{"formula": "CsHg₂", "sg": "Imma", "case": "r²SCAN geometry, a < b < c setting", "xc": "r2SCAN meta-GGA", "ballistic conductance per area (across the (111) plane) [×10¹⁵ S/m²]": 0.270}
{"formula": "YZn₁₂", "sg": "I4/mmm", "case": "relaxed using the r2SCAN functional", "xc": "r2SCAN meta-GGA", "ballistic conductance per area (across the (001) plane) [×10¹⁵ S/m²]": 0.590, "ballistic conductance per area (across the (100) plane) [×10¹⁵ S/m²]": 0.385, "ballistic conductance per area (across the (110) plane) [×10¹⁵ S/m²]": 0.405, "ballistic conductance per area (across the (101) plane) [×10¹⁵ S/m²]": 0.549, "ballistic conductance per area (across the (111) plane) [×10¹⁵ S/m²]": 0.522}
{"formula": "BaNi₂Ge₂", "sg": "I4/mmm", "case": "relaxed using the r2SCAN functional", "xc": "DFT (PBEsol)", "ballistic conductance per area (across the (001) plane) [×10¹⁵ S/m²]": 0.286, "ballistic conductance per area (across the (100) plane) [×10¹⁵ S/m²]": 0.660, "ballistic conductance per area (across the (110) plane) [×10¹⁵ S/m²]": 0.619, "ballistic conductance per area (across the (101) plane) [×10¹⁵ S/m²]": 0.657, "ballistic conductance per area (across the (111) plane) [×10¹⁵ S/m²]": 0.621}
{"formula": "L21 ScNi₂Ga", "xc": "RPBE", "remark": "not checked against measurements", "ballistic conductance per area (across the (001) plane) [×10¹⁵ S/m²]": 0.751, "ballistic conductance per area (across the (110) plane) [×10¹⁵ S/m²]": 0.842, "ballistic conductance per area (across the (111) plane) [×10¹⁵ S/m²]": 0.904, "ballistic conductance per area (mean over all planes) [×10¹⁵ S/m²]": 0.837}
{"formula": "LuAgSi", "sg": "P-62m", "case": "r2SCAN structure", "xc": "r2SCAN meta-GGA", "ballistic conductance per area (across the (0001) plane) [×10¹⁵ S/m²]": 0.122, "ballistic conductance per area (across the (10-10) plane) [×10¹⁵ S/m²]": 0.0750, "ballistic conductance per area (across the (11-20) plane) [×10¹⁵ S/m²]": 0.0733, "ballistic conductance per area (across the (10-11) plane) [×10¹⁵ S/m²]": 0.114}
{"formula": "RhSn₄", "sg": "I4₁/acd", "case": "relaxed using the r2SCAN functional", "xc": "HSE06 hybrid DFT", "ballistic conductance per area (across the (001) plane) [×10¹⁵ S/m²]": 0.270, "ballistic conductance per area (across the (100) plane) [×10¹⁵ S/m²]": 0.330, "ballistic conductance per area (across the (110) plane) [×10¹⁵ S/m²]": 0.349, "ballistic conductance per area (across the (101) plane) [×10¹⁵ S/m²]": 0.335, "ballistic conductance per area (across the (111) plane) [×10¹⁵ S/m²]": 0.350}
{"formula": "BaCu₆As₂", "sg": "P4/mmm", "case": "relaxed using the r2SCAN functional", "xc": "LAK", "ballistic conductance per area (across the (001) plane) [×10¹⁵ S/m²]": 0.312, "ballistic conductance per area (across the (100) plane) [×10¹⁵ S/m²]": 0.407, "ballistic conductance per area (across the (110) plane) [×10¹⁵ S/m²]": 0.454, "ballistic conductance per area (across the (101) plane) [×10¹⁵ S/m²]": 0.421, "ballistic conductance per area (across the (111) plane) [×10¹⁵ S/m²]": 0.454}
{"formula": "Th3P4-type La₃Te₄", "case": "relaxed using the r2SCAN functional", "xc": "DFT (PBEsol)", "remark": "without dispersion, so weakly bound layers or chains may lie too far apart", "ballistic conductance per area (across the (001) plane) [×10¹⁵ S/m²]": 0.243, "ballistic conductance per area (across the (110) plane) [×10¹⁵ S/m²]": 0.251, "ballistic conductance per area (across the (111) plane) [×10¹⁵ S/m²]": 0.262}